Q: What does PBEsol give for InFeGaF6 (C2)?
A: The largest on-site spin moment is 3.515 μ_B.